Calculated properties

rhombohedral ScInS2 (space group R-3m, #166), biaxially strained by -0.5% in the (0001) plane by HSE06 hybrid DFT => calculated smallest direct gap 2.146 eV, energy relative to the unstrained structure 0.484 meV atom⁻¹, average in-plane stress (tensile positive) -0.550 GPa
half-Heusler TiIrAs, at 4 gigapascals by GGA-PBEsol => calculated smallest direct gap 1.048 eV
tetragonal BeCdSnSiP4 (space group I-4, #82) by r2SCAN+D3(BJ) => volume 20.4 Å³/atom
Mg4Se3Te (space group Cm), +0.5% uniaxial strain along [010] by GGA-PBEsol => lowest Γ-point phonon frequency excluding acoustic modes (imaginary reported as negative) 45.12 cm^-1, mean clamped-ion dielectric constant 5.007, directionally averaged long-wavelength refractive index 2.238
monoclinic Rb3Sc3TeSe5 (space group Cm, #8) by GGA-PBEsol => B0 41 GPa
rhombohedral BeZn3SeTe3 (space group R3m, #160) by GGA-PBEsol (remark: doubtful) => mean clamped-ion dielectric constant 8.315, directionally averaged long-wavelength refractive index 2.884
tetragonal Zr2PdAu (space group P4/mmm, #123) by r2SCAN meta-GGA (remark: without LO-TO splitting) => highest optical phonon frequency at Γ 203 cm^-1
tetragonal CoSi2 (space group I4/mcm, #140), using the CoGe2 cell parameters by HSE06 hybrid DFT => calculated bandgap energy 0.00 eV
tetragonal ordered Ca0.5Sr1.5Zn (space group P4mm, #99) by HSE06 hybrid DFT (remark: doubtful: it includes the strain energy of another functional's geometry) => E_f -0.09 eV/atom
triclinic PdSe2Br6 (space group P-1, #2), at 3 gigapascals by M06-2X => calculated bandgap energy 4.38 eV
CdZnSe2 (space group I-42d) by GGA-PBEsol => volume 25.0 Å³/atom
trigonal CaInGe (space group P3m1, #156) by r2SCAN meta-GGA => density of states N(E) averaged over approximately EF ± 0.2 eV 0.356 states/eV per atom, average Fermi velocity 6.264 10⁵ m/s, free-carrier plasma energy averaged over all directions 3.958 eV, Drude plasma frequency for light polarized in the basal plane 3.667 eV, bare c-axis plasma frequency ωp,c 4.482 eV, ρ × λ (directional average) 21.28 10⁻¹⁶ Ω m²
CdMg3S2Te2 (space group Pm), +0.75% biaxial strain in the (001) plane by GGA-PBEsol (remark: doubtful) => low-frequency dielectric constant 8.7
tetragonal NbRh2Al (space group P4/mmm, #123) by DFT-LDA => E_f -0.80 eV/atom
rhombohedral ZrSi3Ge4 (space group R3m, #160) by PET-OMAD-S (machine-learned potential) => volume 22.6 Å³/atom
monoclinic Mg2V2O7 (space group C2/m, #12), biaxially strained by -1.5% in the (100) plane, cell otherwise fixed by revM11 => calculated smallest direct gap 9.914 eV
Na4HClBr2 (space group P2/m) by r2SCAN meta-GGA => CBM effective mass 0.58 m0
tetragonal NaIn3 (space group I4/mmm, #139) by r2SCAN meta-GGA => density of states N(E) averaged over approximately EF ± 0.2 eV 0.398 states/eV per atom, average Fermi velocity 10.74 10⁵ m/s
tetragonal CaRhMnSi2 (space group I-4m2, #119) by r2SCAN meta-GGA => E_f -0.75 eV/atom
tetragonal WCu4 (space group I4/mmm, #139) by SG4 => volume 12.3 Å³/atom
cubic IrRh7 (space group Fm-3m, #225) by GGA-PBEsol => lowest Γ-point phonon frequency excluding acoustic modes (imaginary reported as negative) 125.8 cm^-1, EPC constant λ 0.379, electronic MFP λe (T = 300 K) 7.415 nm
monoclinic PbCdSn2Te4 (space group P2/m, #10) by GGA-PBEsol (remark: without LO-TO splitting) => highest optical phonon frequency at Γ 118 cm^-1
cubic RhNiAs (space group F-43m, #216) by GGA-PBEsol => lattice parameter a 5.544 Å, density 9.218 g cm⁻³, avg. NN distance rNN 2.401 Å; vs experiment: RhNiAs (zaccariniite, P4/nmm): density 10.09 g/cm³
orthorhombic Sc3NiCu2 (space group Cmmm, #65) by PET-OMat-S (machine-learned potential) (remark: without LO-TO splitting) => highest optical phonon frequency at Γ 228 cm^-1
orthorhombic SrZn2O3 (space group Immm, #71) by MACE-MPA-0+D3(BJ) (machine-learned potential) => lowest Γ-point phonon frequency excluding acoustic modes (imaginary reported as negative) 84.64 cm^-1
monoclinic SnGe2SeTe2 (space group Cm, #8) by HISS => calculated bandgap energy 0.78 eV
monoclinic HgCN2 (space group P21/c, #14), +2.4% uniaxial deformation along [001] by rVV10 (remark: without LO-TO splitting) => highest optical phonon frequency at Γ 2023 cm^-1
cubic MnIrCo4 (space group F-43m, #216) by r2SCAN meta-GGA => magnetization M 2.00 Bohr magnetons per atom
orthorhombic Ni2CuIn3 (space group Cmmm, #65) by HISS => calculated bandgap energy 0.00 eV
orthorhombic Ba2Au3Pb (space group Pmm2, #25), using the Ba2Au3Ge cell parameters by PET-MAD-S 1.6 (machine-learned potential) (remark: without LO-TO splitting) => highest optical phonon frequency at Γ 168 cm^-1
orthorhombic RbNa2AgS2 (space group Pnnm, #58) by r2SCAN meta-GGA => CBM effective mass 0.52 m0
cubic Na3TeF (space group Pm-3m, #221), +3.6% uniaxial deformation along [111], cell otherwise fixed by r2SCAN meta-GGA => lowest Γ-point phonon frequency excluding acoustic modes (imaginary reported as negative) 92.74 cm^-1, mean clamped-ion dielectric constant 3.699, directionally averaged long-wavelength refractive index 1.923, birefringence (ne − no) 0.023